First-principles data

compound & symmetry & case & theory & EA [eV] \\
\hline
LiAsO$_{3}$ & C2/c, No. 15 & (110) slab, outermost layer O, subsurface Li, from the bulk band edges & HSE06 & 4.1 \\